{"formula": "amorphous In-Ga-Zn-O (In:Ga:Zn = 1:3:2)", "case": "O atom (bonded to 2 In and 2 Ga; 3.89 Å from the defect) at an O vacancy (charge 0; the missing O was bonded to 2 In, 1 Ga and 1 Zn; nearest metals In at 1.8 Å, In at 1.9 Å, Ga at 2.2 Å, Zn at 2.5 Å and Ga at 3.6 Å)", "xc": "DFT (r2SCAN)", "remark": "not checked against measurements; a learned potential made the glass; with the core hole its sign may differ", "ΔE_B(O 1s, initial state) with respect to the pristine-film O average [eV]": 0.11, "initial-state O 1s core-level binding energy shift relative to the same atom in the defect-free structure [eV]": -0.30}
{"formula": "beta-Si3N4", "case": "Ti-vacancy pair (Ti_{Si}–V_{N}), charge -3, spin 1, on the N site with 3 Si at a mean 1.74 Å, about Cs symmetry", "xc": "r²SCAN on HSE06 geometries", "remark": "the ground state is unsure", "total net spin on nitrogen atoms [electrons]": 0.35, "total net spin on silicon atoms [electrons]": 0.42, "total net spin on titanium atoms [electrons]": 1.23}
{"formula": "adlayer of MoCp on Si-terminated hexagonal MoSi2(10-11)", "case": "1.07 nm² cell", "xc": "RPBE//rev-vdW-DF2", "remark": "not checked against measurements; the surface itself rearranges; may be far too high, as forms that rebuild the surface were set aside", "adlayer formation energy per adsorbate at 5.6/nm², with bulk Mo, gaseous CH4 and gaseous H2 as reference states [eV]": 7.53}
{"formula": "gaseous 2,2,6,6-tetramethyl-3,5-heptanedione (enol) (Hthd)", "case": "C atom (bonded to 3 H and C; C-C 1.54 Å; the lower in binding energy of 2 such; one of 3 alike), isolated molecule", "xc": "PBEsol ΔSCF on r²SCAN+rVV10 geometries", "E_B(C 1s) (E_vac = 0, calibrated to one experimental line) [eV]": 290.39, "ΔBE(C 1s) vs. gas-phase CH4 (reference C bonded to 4 H) [eV]": -0.45}
{"formula": "the gas-phase dissociation PdCl2(PMe3) → PdCl2 + PMe3", "xc": "ωB97M-V//ωB97X-D3(BJ)", "remark": "not checked against measurements", "bond dissociation energy at 0 K [eV]": 3.05}
{"formula": "rutile GeO2", "sg": "P42/mnm", "case": "In on Ge's site, in the growth that favours it most, with chemical potentials relative to the elements of -3.03 eV for In and -3.25 eV for Ge", "xc": "r²SCAN with HSE06 band edges + a polaron self-interaction correction", "remark": "not checked against measurements", "defect formation energy ΔH_D,q (q = 0, E_F = E_V) [eV]": 2.96}
{"formula": "fcc Cu(110) with one adsorbed Cu atom per cell", "case": "108 Å² surface cell", "xc": "LAK + Boltzmann transport", "remark": "the same calculation in r2SCAN missed its lab check", "1 - p (0 for a specular surface)": 0.188, "direction-averaged (ρ − ρ_bulk)·d per surface of a thick film [μΩ cm nm]": 2.48, "Δρ·d per surface, thick-film limit, I ∥ [1-10] [μΩ cm nm]": 1.52, "Δρ·d per surface, thick-film limit, I ∥ [001] [μΩ cm nm]": 3.45, "diffuse electron scattering cross section per defect [Å²]": 8.5, "resistivity-thickness product increment from surface defects, per unit areal density (1 nm⁻²), referenced to the clean surface [μΩ cm nm]": 1.12}
{"formula": "Si0.5Ge0.5(100)-(2×1):Cl (1 Cl per dimer atom)", "case": "reaction AsH3 → AsH2* + H*, 1.22 nm² cell", "xc": "r²SCAN+rVV10", "remark": "not checked against measurements; one random arrangement of the alloy", "reaction energy with the products still adsorbed, referenced to the separated reactants [eV]": 0.23}
{"formula": "Ag-for-Ru substitution in amorphous Ru70Ta30", "case": "mean over sites", "xc": "PBEsol on r²SCAN geometries", "remark": "not checked against measurements; a learned potential made the glass; only 2 sites gave a value; sites were chosen for an easy hop of the host's atom", "vacancy binding energy, E_b, with a neighbouring Ru vacancy (positive if attractive) [eV]": 0.28, "energy barrier for hopping into an adjacent Ru vacancy [eV]": 0.11}
{"formula": "BF2* → BF* + F* on Mo(110)", "xc": "optB88-vdW//rev-vdW-DF2", "remark": "the same calculation in rev-vdW-DF2 missed its lab check", "forward activation barrier from the adsorbed reactant [eV]": 0.29}
{"formula": "V3CAs", "sg": "Cmcm", "case": "r2SCAN structure, axes a < c < b", "xc": "r²SCAN + spin-orbit coupling + Boltzmann transport with a constant mean free path", "remark": "the same calculation in r2SCAN missed its lab check", "Hall carrier concentration n_H at 295 K (from the magnitude of the mean R_H) [×10²² cm⁻³]": 4.38, "Hall mobility at 295 K divided by the mean free path in nm [cm² V⁻¹ s⁻¹]": 1.13}
{"formula": "HfO2", "sg": "Pca21", "case": "vanadium (V, which isn't a vacancy) on Hf's site", "xc": "DD-RSH-CAM", "remark": "a charge may not be stable; the carriers may be the host's own; this method missed its lab check", "lowest stable charge state [e]": -3}
{"formula": "formation of the Si(OH)2⁺/H⁻ ion pair in electron collisions with free SiH(OH)2 molecules", "xc": "PBE0-D3(BJ)//ωB97X-D3(BJ)", "remark": "not checked against measurements", "thermochemical threshold E_th(0 K) [eV]": 10.15}
{"formula": "a-SiO2 with an OH site density of 4.1 sites/nm²", "case": "RuO4 adsorbed on a full inhibitor layer of (dimethylamino)trimethylsilane (bound by SiMe3(NMe2) + H* → SiC3H9* + C2H7N; 2.8 per nm²), less one molecule per cell,, 1.45 nm² cell, gas at 10 Pa", "xc": "transition-state theory on r²SCAN+rVV10", "remark": "not checked against measurements; one patch of a glass that a learned potential made; the slab has a lower form; with estimated vibrations", "log10 of the equilibrium fractional coverage by the intact molecule at 250 °C, ignoring reactions": -7.5}
{"formula": "shorted BaTiO3 FeCAP (P4mm phase, (001) orientation) with RuO2-terminated SrRuO3(001) on both sides", "case": "17 cation planes thick, ending in BaO, cubic perovskite SrRuO3 strained to fit the film, abrupt single-domain model, with Ca in place of all the outermost cations at its top interface, polarized toward the top interface, at the interface that the polarization points toward", "xc": "r²SCAN+rVV10", "remark": "not checked against measurements", "areal number density of film O to electrode Ru contacts [per nm²]": 6.4, "shortest O(film)–Ru(electrode) distance [Å]": 1.95, "average length of interfacial contacts between O atoms of the film and Ru atoms of the electrode [Å]": 1.95, "areal number density of film Ca to electrode O contacts [per nm²]": 25.4, "shortest Ca(film)–O(electrode) distance [Å]": 2.66, "average length of interfacial contacts between Ca atoms of the film and O atoms of the electrode [Å]": 2.66}
{"formula": "amorphous InGaZnO4 (cooled at 270 K/ps)", "case": "O atom (bonded to 2 In, 1 Ga and 1 Zn; 2.55 Å from the defect) at an O vacancy holding one H (charge +1; as H on metal; the missing O was bonded to 2 In and 2 Ga; nearest metals Ga at 1.8 Å, In at 2.1 Å, Ga at 2.3 Å, In at 2.5 Å and In at 3.6 Å)", "xc": "DFT (r2SCAN)", "remark": "not checked against measurements; a learned potential made the glass; without the cell's charged background, about 0.2 eV higher per unit of positive charge; with the core hole its sign may differ", "ΔE_B(O 1s, initial state) with respect to the pristine-film O average [eV]": 0.47, "initial-state O 1s core-level binding energy shift relative to the same atom in the defect-free structure [eV]": 0.40}